DFT results

Ga2LaMg6 [P4/mmm] | DFT (r2SCAN) | density 3.44 g/cm³ | energy above competing phases 4 meV/atom | cohesive energy 2.49 eV/atom | states at Fermi level 0.35 per eV per atom
K2W2O7 [P21/c] | DFT (r2SCAN) | density 5.78 g/cm³ | energy above competing phases -20 meV/atom | cohesive energy 5.81 eV/atom
O24RhSr8Zr7 [P-1] | r²SCAN0 | density 5.64 g/cm³ | energy above competing phases 5 meV/atom
Li2Mg3Si2 [R3m] | r²SCAN+rVV10 | density 1.86 g/cm³ | energy above competing phases 6 meV/atom | cohesive energy 2.85 eV/atom
Au2Se3Sn [Cc] | r²SCAN+rVV10 | density 7.96 g/cm³ | energy above competing phases 122 meV/atom | cohesive energy 3.33 eV/atom
niobium germanium carbide MAX phase | DFT (PBEsol) | density 7.99 g/cm³ | energy above competing phases -10 meV/atom | states at Fermi level 0.41 per eV per atom [measured: density = 7.7 g/cm³ (theoretical density from lattice parameters)]
BiLi2Na [P-3m1] | r²SCAN+rVV10 | density 4.29 g/cm³ | cohesive energy 2.31 eV/atom
CaGa8Ge3Br32 [C2/m] | rev-vdW-DF2 | density 3.91 g/cm³ | energy above competing phases 10 meV/atom
O20P4V3W [P2] | r²SCAN+rVV10 | density 4.21 g/cm³ | energy above competing phases 1 meV/atom | cohesive energy 5.82 eV/atom | states at Fermi level 0.35 per eV per atom
Cu3GaTe4 [Pmn21] | r²SCAN+rVV10 | density 6.25 g/cm³ | energy above competing phases 18 meV/atom | cohesive energy 3.36 eV/atom | states at Fermi level 0.55 per eV per atom
ordered Hf0.5Ti0.5O2 [P-1] | DFT (r2SCAN) | density 7.40 g/cm³ | energy above competing phases 16 meV/atom | cohesive energy 7.28 eV/atom [measured: Hf0.5Ti0.5O2 (Pbcn): density = 7.21 g/cm³]
Cr7N16Pt [Amm2] | DFT (r2SCAN) | density 6.29 g/cm³ | energy above competing phases 418 meV/atom | cohesive energy 4.54 eV/atom | states at Fermi level 0.31 per eV per atom
S16SnTe7 [R-3m] | HSE06+D3 | density 4.53 g/cm³ | energy above competing phases 128 meV/atom
CaFe2O4-type calcium gallate | r²SCAN+rVV10 | density 5.68 g/cm³ | energy above competing phases -22 meV/atom | cohesive energy 5.34 eV/atom
Al7O44Te16Tl [P1] | DFT (r2SCAN) | density 5.17 g/cm³ | energy above competing phases 26 meV/atom | cohesive energy 4.40 eV/atom
N2Sc3Sn [P63/mmc] | DFT (r2SCAN) | density 5.20 g/cm³ | energy above competing phases 6 meV/atom | cohesive energy 5.83 eV/atom | states at Fermi level 0.21 per eV per atom
paramelaconite (Cu4O3) | DFT (r2SCAN) | density 6.06 g/cm³ | energy above competing phases 13 meV/atom | cohesive energy 4.09 eV/atom [measured: density = 6.04 g/cm³ (paramelaconite, tetragonal)]
Fe5Si [P-3m1] | r²SCAN+rVV10 | density 7.48 g/cm³ | energy above competing phases 0 meV/atom | cohesive energy 5.07 eV/atom | states at Fermi level 0.64 per eV per atom
BiCu2RaSb [P4/nmm] | r²SCAN+rVV10 | density 9.06 g/cm³ | energy above competing phases 34 meV/atom | cohesive energy 3.48 eV/atom | states at Fermi level 0.33 per eV per atom
MgSb2Te4 [R-3m] | r²SCAN+rVV10 | density 5.90 g/cm³ | energy above competing phases 18 meV/atom | cohesive energy 2.84 eV/atom
Cu3Pd2 [P4/mmm] | DFT (r2SCAN) | density 10.41 g/cm³ | energy above competing phases 8 meV/atom | cohesive energy 4.09 eV/atom | states at Fermi level 0.28 per eV per atom
ScPO4 [Pnma] | r²SCAN+U | density 3.01 g/cm³ | energy above competing phases 52 meV/atom [measured: ScPO4 (tetragonal, I41/amd): density = 3.7 g/cm³]
AuN40Si29 [Pm] | DFT (r2SCAN) | density 3.52 g/cm³ | cohesive energy 5.85 eV/atom
GeSe4Zn2 [I-42m] | r²SCAN+rVV10 | density 5.14 g/cm³ | energy above competing phases 5 meV/atom | cohesive energy 3.20 eV/atom
CaNiSi3 [Cmmm] | DFT (r2SCAN) | density 3.65 g/cm³ | energy above competing phases 13 meV/atom | cohesive energy 4.64 eV/atom | states at Fermi level 0.28 per eV per atom
Al8Cu [I4/mmm] | DFT (r2SCAN) | density 3.36 g/cm³ | energy above competing phases 54 meV/atom | cohesive energy 3.64 eV/atom | states at Fermi level 0.34 per eV per atom
CrB-type AlHf | DFT (r2SCAN) | density 9.11 g/cm³ | energy above competing phases 20 meV/atom | cohesive energy 5.47 eV/atom | states at Fermi level 0.51 per eV per atom [measured: density = 8.97 g/cm³ (Bf type, powder, directly measured density)]
NO2Zr8 [P-3m1] | DFT (r2SCAN) | density 6.31 g/cm³ | energy above competing phases 94 meV/atom | cohesive energy 6.48 eV/atom | states at Fermi level 0.80 per eV per atom
Zn2SnO4 [P4122] | DFT (r2SCAN) | density 6.41 g/cm³ | energy above competing phases 6 meV/atom | cohesive energy 4.21 eV/atom [measured: Zn2SnO4 (spinel, Fd-3m): density = 6.393 g/cm³ (X-ray density)]
Ca2N3Ta [C2/c] | DFT (r2SCAN) | density 5.32 g/cm³ | energy above competing phases 81 meV/atom | cohesive energy 5.81 eV/atom
tau-MnAl [P4/mmm] | DFT (r2SCAN) | density 4.90 g/cm³ | energy above competing phases -66 meV/atom | cohesive energy 3.73 eV/atom | states at Fermi level 0.36 per eV per atom [measured: MnAl (τ (L1_0), P4/mmm): density = 5.2 g/cm³]
defect stannite zinc gallium selenide [I-42m] | DFT (r2SCAN) | density 5.14 g/cm³ | energy above competing phases 8 meV/atom | cohesive energy 3.23 eV/atom [measured: ZnGa2Se4 (defect chalcopyrite, I-4): density = 5.21 g/cm³ (structure uncertain)]